Computed values

F-43m InP(110) on F-43m ZnTe(110) by r2SCAN+rVV10 with HSE06 band edges → valence-band offset (InP minus ZnTe) -0.38 eV
interfacial carbon impurity on germanium lattice sites, PdGe(001) on Ge(111), 1.2×10¹⁴ cm⁻² by DFT-r2SCAN (remark: another sort of site lies lower; the Fermi level reaches a band edge; an idealized interface; this method failed its lab check) → change in the conduction-band Schottky barrier with dopant segregation (doped − undoped) 0.12 eV
AlGaN2 (000-1) with a Re overlayer by r2SCAN with HSE06 band edges (remark: this method failed its lab check) → electron injection barrier 1.51 eV, hole injection barrier 2.68 eV
Co (0001)/1L WSi2N4 by r2SCAN+rVV10 → energy per unit area to separate the interface into unrelaxed slabs 0.467 J/m^2, interfacial spacing 3.11 Å, contact work function 5.012 eV, vacuum level (VL) shift due to the added sheet -1.154 eV